DFT results

MgV<sub>2</sub>O<sub>2</sub>F<sub>6</sub> in No. 5 was studied in r²SCAN+U, where its 3d-projected electron count per V site in the occupied bands equals 2.9, its vanadium 3d band centre (filled states only, valence band top at zero) equals -3.46 eV, its 2p-projected electron count per O site in the occupied bands equals 4.6, its oxygen 2p band centre (filled states only, valence band top at zero) equals -3.63 eV, its 2p-projected electron count per F site in the occupied bands equals 5.7 and its fluorine 2p band centre (filled states only, valence band top at zero) equals -4.41 eV.
Within r2SCAN, SrPtN in P42/mmc is found to have a 5d-projected electron count per Pt site in the occupied bands of 8.6, a barycentre of the filled part of the Pt 5d band referenced to the Fermi energy of -3.84 eV, a 2p-projected electron count per N site in the occupied bands of 4.4 and a barycentre of the filled part of the N 2p band referenced to the Fermi energy of -4.65 eV.
LaAgPb in P63mc was studied in r2SCAN, where its Re ε<sub>r</sub> at 633 nm wavelength equals 2.1 and its absorptive part ε<sub>2</sub> of the complex permittivity for 633 nm light equals 28.
Sm<sub>3</sub>OsO<sub>7</sub> in No. 63 was studied in r2SCAN, where its electron mass parallel to the c-axis equals 0.59 m₀, its electron mass parallel to the a-axis equals 5.3 m₀ and its electron mass parallel to the b-axis equals 10 m₀.